[r2SCAN+rVV10] C2/m Sr2Ru3O10(100) on I4/mcm Hf2Ge(101): work of separation per unit area = 3.89 J/m², shortest interfacial contact distance = 1.91 angstrom, contact potential difference Φ(Sr2Ru3O10) − Φ(Hf2Ge) = 0.600 eV
[r2SCAN+rVV10] cubic K2O(111)/tetragonal Ga2Te5(100) interface: work of separation per unit area = 0.322 J/m², shortest interfacial contact distance = 3.39 angstrom, interface dipole Δ = -2.83 eV
[r2SCAN+rVV10] hexagonal WN(10-10)/orthorhombic PbZrO3(001) interface (remark: this method failed a lab check: work of separation): work of separation per unit area = 2.09 J/m²
[r2SCAN+rVV10] tetragonal Cu2ZnSnSe4(100)/cubic BeSe(100) interface: work of separation per unit area = 1.13 J/m², shortest interfacial contact distance = 2.15 angstrom, interface dipole Δ = -1.11 eV
[r2SCAN+rVV10] rhombohedral RbLaS2(10-14)/tetragonal CuInSe2(110) interface: work of separation per unit area = 0.574 J/m², shortest interfacial contact distance = 2.21 angstrom, interface dipole Δ = -1.34 eV
[r2SCAN+rVV10] cubic CdS(110)/cubic PbSe(100) interface: work of separation per unit area = 0.390 J/m², shortest interfacial contact distance = 2.86 angstrom, interface dipole Δ = 0.750 eV
[r2SCAN+rVV10] rhombohedral RbTbS2(10-14)/cubic BaSnO3(110) interface: work of separation per unit area = 0.826 J/m², shortest interfacial contact distance = 2.26 angstrom, interface dipole Δ = -0.130 eV
[r2SCAN+rVV10] trigonal Pr2O2S(01-11)/cubic Si(100) interface, lattice match 3: work of separation per unit area = 1.09 J/m², shortest interfacial contact distance = 1.71 angstrom, interface dipole Δ = -1.61 eV